When an O atom (bonded to 2 Ga and 2 Zn; 2.89 Å from the defect) at interstitial H (charge -1; as H on metal; nearest metals Zn at 1.7 Å, In at 1.9 Å, Zn at 3.2 Å, Ga at 3.3 Å and Ga at 3.3 Å) in amorphous In-Ga-Zn oxide (In:Ga:Zn = 1:1:2) is calculated with LAK on r²SCAN geometries (remark: such values missed their lab check; a learned potential made the glass; usually not the lowest form at this charge), the electric quadrupole coupling constant C_Q of the O-17 nucleus is 3.13 MHz.